Calculated properties

crystal, symmetry, system, functional, remark, result
rhombohedral La2Mg3Zn3, R3m, "(11-20) slab, 12.5 Å thick layer", PBEsol, -, DOS near EF (about ±0.2 eV) 0.649 states/eV per atom
Hf2Zr2CN, Cmmm, -, HSE06, -, DOS near EF (about ±0.2 eV) 0.372 states/eV per atom
cubic tungsten dioxide (WO2), Fm-3m, "(111) slab, 14.1 Å thick layer", r2SCAN, -, DOS near EF (about ±0.2 eV) 1.340 states/eV per atom
tetragonal CuHfNi2, I4/mmm, -, mBEEF, -, DOS near EF (about ±0.2 eV) 0.373 states/eV per atom; mean Fermi speed 4.935 10⁵ m/s
trigonal AgBi2Ni, P-3m1, "(10-10) slab, 11.1 Å thick layer", PBEsol, -, DOS near EF (about ±0.2 eV) 0.490 states/eV per atom
tetragonal GdPtSi, I41md, "(110) slab, 7.2 Å thick layer", HSE06, -, DOS near EF (about ±0.2 eV) 0.417 states/eV per atom; spin polarization ratio near the Fermi energy 14.73 %; largest local magnetic moment (spin contribution) 7.151 μB
hexagonal NiP2W, P63/mmc, "(10-10) slab, 14.4 Å thick layer", PBEsol, -, DOS near EF (about ±0.2 eV) 0.427 states/eV per atom
La2Pd2Au3, C2/m, "(001) surface, 13.4 Å film", HSE06, -, DOS near EF (about ±0.2 eV) 0.410 states/eV per atom
rhombohedral Al2Cu3Pt2, R3m, "(11-20) slab, 6.9 Å thick layer", BEEF-vdW, -, DOS near EF (about ±0.2 eV) 0.507 states/eV per atom
monoclinic Ba3LaO4, C2/m, -, BEEF-vdW, -, DOS near EF (about ±0.2 eV) 0.244 states/eV per atom
hexagonal CoRu7, P-6m2, -, HSE06, -, DOS near EF (about ±0.2 eV) 0.632 states/eV per atom; spin polarization ratio near the Fermi energy -3.82 %; largest local magnetic moment (spin contribution) 2.178 μB
orthorhombic Au3Sc, Pmmn, "(001) slab, 5.0 Å thick layer", LDA, doubtful, DOS near EF (about ±0.2 eV) 0.522 states/eV per atom
tetragonal Al3CoRu2, P4/nmm, "(100) slab, 4.1 Å thick layer", HSE06, -, DOS near EF (about ±0.2 eV) 0.449 states/eV per atom; spin polarization ratio near the Fermi energy 19.68 %; largest local magnetic moment (spin contribution) 1.778 μB
tetragonal Ga2Rh2Y, P4/nmm, "(100) slab, 8.4 Å thick layer", LDA, -, DOS near EF (about ±0.2 eV) 0.479 states/eV per atom
monoclinic Ag7Au2Ga2, C2/m, "(110) slab, 9.3 Å thick layer", OFR2, -, DOS near EF (about ±0.2 eV) 0.354 states/eV per atom
La2IrAg, R-3m, -, PBEsol, doubtful, DOS near EF (about ±0.2 eV) 0.408 states/eV per atom
tetragonal Au2Ta3, I4/mmm, -, OFR2, -, DOS near EF (about ±0.2 eV) 0.606 states/eV per atom
orthorhombic Au4Si, C2221, "(001) slab, 3.9 Å thick layer", r2SCAN, -, DOS near EF (about ±0.2 eV) 0.274 states/eV per atom
FePdNi, I4mm, "(100) surface, 3.9 Å film", PBEsol, -, DOS near EF (about ±0.2 eV) 1.063 states/eV per atom; spin polarization ratio near the Fermi energy -64.13 %
orthorhombic GeV5, Cmmm, -, PBEsol, -, DOS near EF (about ±0.2 eV) 0.911 states/eV per atom
CrMo, -, "(110) surface slab, approx. thickness 10 Å, Fe instead of the outermost Cr", v2-sregTM, -, DOS near EF (about ±0.2 eV) 0.931 states/eV per atom; spin polarization ratio near the Fermi energy 6.48 %
trigonal Al2Ga2LaY, P-3m1, "(11-20) slab, 8.6 Å thick layer", HSE06, -, DOS near EF (about ±0.2 eV) 0.428 states/eV per atom
tetragonal AlGa3La, I4mm, "(100) slab, 4.5 Å thick layer", PBEsol, doubtful, DOS near EF (about ±0.2 eV) 0.793 states/eV per atom
monoclinic PdV5, C2/m, -, PBEsol, -, DOS near EF (about ±0.2 eV) 0.915 states/eV per atom; GH 71.97 GPa; E_VRH 193.6 GPa; Poisson's ratio (Voigt–Reuss–Hill average) 0.345; isotropic aggregate VP 6.332 km s⁻¹; shear sound speed (polycrystalline) 3.079 km s⁻¹
tetragonal HfPd2Si2, I4/mmm, "(100) slab, 5.8 Å thick layer", HSE06, -, DOS near EF (about ±0.2 eV) 0.372 states/eV per atom
orthorhombic AgAu, Pmma, -, HSEsol, -, DOS near EF (about ±0.2 eV) 0.212 states/eV per atom; mean Fermi speed 14.36 10⁵ m/s
Ag3Cu2, P4/mmm, "(101) surface, 11.1 Å film", mBEEF, -, DOS near EF (about ±0.2 eV) 0.282 states/eV per atom
monoclinic PdSe6Zr2, C2/m, -, PBEsol, -, DOS near EF (about ±0.2 eV) 0.303 states/eV per atom
hexagonal CeGa2, P6/mmm, "(11-20) slab, 4.2 Å thick layer", PBEsol, -, DOS near EF (about ±0.2 eV) 2.935 states/eV per atom; spin polarization ratio near the Fermi energy 61.68 %; largest local magnetic moment (spin contribution) 0.984 μB
monoclinic O2Ti5, C2/c, "(001) slab, 10.7 Å thick layer", PBEsol, -, DOS near EF (about ±0.2 eV) 0.818 states/eV per atom
tetragonal Fe4NiPt4, I4/mmm, "(100) slab, 16.1 Å thick layer", HSE06, -, DOS near EF (about ±0.2 eV) 0.345 states/eV per atom; spin polarization ratio near the Fermi energy -26.74 %; largest local magnetic moment (spin contribution) 3.457 μB
monoclinic Au4Y, C2/m, "(001) slab, 9.4 Å thick layer", LDA, -, DOS near EF (about ±0.2 eV) 0.344 states/eV per atom